Task: estimate the r2SCAN result for SrIn2P2 (space group P63/mmc).
Answer: lattice thermal conductivity along the most conductive direction at 300 K (BTE, r2SCAN) 7.95 W m-1 K-1, isotopically pure average lattice thermal conductivity at 300 K (r2SCAN, BTE) 7.10 W m-1 K-1, four-phonon contribution to the total scattering rate of heat-carrying phonons at 300 K (BTE, r2SCAN) 7.0 %, thermal-conductivity-weighted median phonon mean free path at 300 K from r2SCAN BTE calculations 60.5 nm, phononic thermal conductivity κph parallel to the crystallographic a axis at 300 K from the BTE at the r2SCAN level 7.95 W m-1 K-1 and lattice thermal cond. κ_latt ∥ b (T = 300 K, r2SCAN, Boltzmann eq.) 7.95 W m-1 K-1